hybrid DFT (HSE06) predicts that tin substituting for sulfur in Zn4SeS3 (P-43m) (alloy with an ordered atomic arrangement) has a distance from the Sn atom to its nearest neighbour, Zn (charge 0) of 2.59 Å, a displacement of the Sn atom from the lattice site (charge 0) of 0.01 Å, a distance from the Sn atom to its nearest neighbour, Zn (charge -1) of 2.50 Å, a displacement of the Sn atom from the lattice site (charge -1) of 0.03 Å, a distance from the Sn atom to its nearest neighbour, Zn (charge -2) of 2.45 Å and a displacement of the Sn atom from the lattice site (charge -2) of 0.02 Å.